DFT results

ordered In<sub>0.25</sub>Al<sub>0.75</sub>Sb<sub>0.25</sub>As<sub>0.75</sub> (P1, No. 1) / GGA-PBEsol / Hill shear modulus: 32.92 GPa / Hill Young's modulus E<sub>H</sub>: 84.00 GPa / Poisson's ratio ν<sub>H</sub> in the Hill approximation: 0.276 / empirically predicted hardness H<sub>V</sub>: 4.970 GPa / longitudinal wave speed c<sub>L</sub> in a polycrystal: 4.916 km/s
ordered Mg<sub>0.2</sub>Cd<sub>0.4</sub>Zn<sub>0.4</sub>O (C222<sub>1</sub>, No. 20) / MACE-MPA-0 (machine-learned potential) / Hill shear modulus: 29.87 GPa / Hill Young's modulus E<sub>H</sub>: 81.97 GPa / highest phonon frequency at q = 0 for the cell used in the calculation: 543.8 cm⁻¹ / E − E(I-4m2 ordering): -6.108 meV/atom / Poisson's ratio ν<sub>H</sub> in the Hill approximation: 0.372 / longitudinal wave speed c<sub>L</sub> in a polycrystal: 5.195 km/s
U2Ta (P6/mmm) / PET-MAD-S 1.6 (machine-learned potential) / Hill shear modulus: 28.97 GPa / Hill Young's modulus E<sub>H</sub>: 80.01 GPa / stiffness matrix element C11: 190.7 GPa / stiffness matrix element C12: 137.8 GPa / stiffness matrix element C13: 77.95 GPa / stiffness matrix element C33: 114.1 GPa
Sn3Si3N8 (C2) / PET-OMat-S+D3(BJ) (machine-learned potential) / Hill shear modulus: 74.76 GPa / Hill Young's modulus E<sub>H</sub>: 196.1 GPa / Poisson's ratio ν<sub>H</sub> in the Hill approximation: 0.312 / empirically predicted hardness H<sub>V</sub>: 11.29 GPa / longitudinal wave speed c<sub>L</sub> in a polycrystal: 7.126 km/s / aggregate shear-wave velocity V<sub>S</sub>: 3.727 km/s
Zr<sub>2</sub>Mo<sub>3</sub>Ni (R-3m, No. 166) / SevenNet-l3i5 (machine-learned potential) / Hill shear modulus: 28.27 GPa / Hill Young's modulus E<sub>H</sub>: 80.36 GPa / stiffness matrix element C11: 211.1 GPa / stiffness matrix element C12: 152.3 GPa / stiffness matrix element C13: 140.5 GPa / stiffness matrix element C33: 240.0 GPa
GaIn3N3As (P3m1) / PET-MAD-S 1.6 (machine-learned potential) / Hill shear modulus: 35.37 GPa / Hill Young's modulus E<sub>H</sub>: 95.73 GPa / stiffness matrix element C11: 144.7 GPa / stiffness matrix element C12: 83.43 GPa / stiffness matrix element C13: 81.21 GPa / stiffness matrix element C33: 209.6 GPa
Co<sub>6</sub>CuNi<sub>5</sub> (Immm, No. 71) / MACE-MPA-0 (machine-learned potential) / Hill shear modulus: 105.1 GPa / Hill Young's modulus E<sub>H</sub>: 270.5 GPa / Poisson's ratio ν<sub>H</sub> in the Hill approximation: 0.287 / longitudinal wave speed c<sub>L</sub> in a polycrystal: 6.286 km/s / aggregate shear-wave velocity V<sub>S</sub>: 3.436 km/s / Debye characteristic temperature from elastic data: 512.2 K
ordered Ca<sub>2</sub>Cu<sub>2</sub>Te<sub>0.5</sub>S<sub>0.5</sub>Se<sub>2</sub> (P-1, No. 2) / MACE-MPA-0 (machine-learned potential) / Hill shear modulus: 22.79 GPa / Hill Young's modulus E<sub>H</sub>: 58.83 GPa / Poisson's ratio ν<sub>H</sub> in the Hill approximation: 0.290 / longitudinal wave speed c<sub>L</sub> in a polycrystal: 4.101 km/s / aggregate shear-wave velocity V<sub>S</sub>: 2.228 km/s / Debye characteristic temperature from elastic data: 260.3 K
Mg3ZnIn2P2N8 (P1) / PET-OMat-S (machine-learned potential) / Hill shear modulus: 79.67 GPa / Hill Young's modulus E<sub>H</sub>: 201.3 GPa / Poisson's ratio ν<sub>H</sub> in the Hill approximation: 0.264 / longitudinal wave speed c<sub>L</sub> in a polycrystal: 7.315 km/s / aggregate shear-wave velocity V<sub>S</sub>: 4.146 km/s / Debye characteristic temperature from elastic data: 597.3 K
GaAl<sub>6</sub>Sb<sub>4</sub>As<sub>3</sub> (R3m, No. 160) / PET-MAD-S 1.6 (machine-learned potential) / Hill shear modulus: 32.38 GPa / Hill Young's modulus E<sub>H</sub>: 81.73 GPa / stiffness matrix element C11: 104.5 GPa / stiffness matrix element C12: 35.63 GPa / stiffness matrix element C13: 29.26 GPa / stiffness matrix element C33: 118.1 GPa
ordered Hg<sub>0.4</sub>Cd<sub>0.6</sub>S<sub>0.8</sub>Te<sub>0.2</sub> (R3m, No. 160) / PET-OMat-S (machine-learned potential) / Hill shear modulus: 15.18 GPa / Hill Young's modulus E<sub>H</sub>: 41.04 GPa / stiffness matrix element C11: 69.18 GPa / stiffness matrix element C12: 33.96 GPa / stiffness matrix element C13: 32.73 GPa / stiffness matrix element C33: 80.02 GPa
IrCo<sub>2</sub>PtAl<sub>4</sub> (R-3m, No. 166) / MACE-MPA-0 (machine-learned potential) / Hill shear modulus: 69.03 GPa / Hill Young's modulus E<sub>H</sub>: 185.2 GPa / stiffness matrix element C11: 315.3 GPa / stiffness matrix element C12: 146.1 GPa / stiffness matrix element C13: 121.1 GPa / stiffness matrix element C33: 340.7 GPa
CuCoS2 (P63/mmc) / MACE-MPA-0 (machine-learned potential) / Hill shear modulus: 33.84 GPa / Hill Young's modulus E<sub>H</sub>: 89.08 GPa / stiffness matrix element C11: 100.1 GPa / stiffness matrix element C12: 39.29 GPa / stiffness matrix element C13: 61.13 GPa / stiffness matrix element C33: 306.2 GPa
Nb<sub>2</sub>AuAl<sub>3</sub> (R-3m, No. 166) / GGA-PBEsol / Hill shear modulus: 111.0 GPa / Hill Young's modulus E<sub>H</sub>: 272.1 GPa / stiffness matrix element C11: 301.1 GPa / stiffness matrix element C12: 79.37 GPa / stiffness matrix element C13: 96.19 GPa / stiffness matrix element C33: 348.5 GPa
Ca<sub>2</sub>Al<sub>2</sub>Se<sub>3</sub>Te<sub>2</sub> (P-3m1, No. 164) / PET-OMAD-S+D3(BJ) (machine-learned potential) / Hill shear modulus: 19.33 GPa / Hill Young's modulus E<sub>H</sub>: 50.04 GPa / stiffness matrix element C11: 71.64 GPa / stiffness matrix element C12: 27.94 GPa / stiffness matrix element C13: 24.53 GPa / stiffness matrix element C33: 68.02 GPa
ordered In<sub>0.5</sub>Ga<sub>0.25</sub>Al<sub>0.25</sub>As (P3m1, No. 156), in the unit cell of In<sub>2</sub>GaAlP<sub>4</sub> / PET-OMAD-S (machine-learned potential) / Hill shear modulus: 22.19 GPa / Hill Young's modulus E<sub>H</sub>: 61.84 GPa / stiffness matrix element C11: 122.6 GPa / stiffness matrix element C12: 90.87 GPa / stiffness matrix element C13: 68.58 GPa / stiffness matrix element C33: 169.1 GPa